r²SCAN on r²SCAN+rVV10 geometries run on bare amorphous Al₂O₃ substrate, surface Al atom (bonded to 3 O, and to Cl of the adsorbate; 0.2 Å below the adsorbate-free surface's top heavy atom) beside reacted SiCl4 (split into Cl2Si (on O) and 2 × Cl (on Al)), coverage 0.90 × 10¹⁴ cm⁻² (remark: one small patch, and a learned potential made the glass; other products may be lower) finished: ground-state partial charge on Al from Bader analysis = 2.46 e, Bader charge on Al in the core-hole state, including the charge of the hole = 2.85 e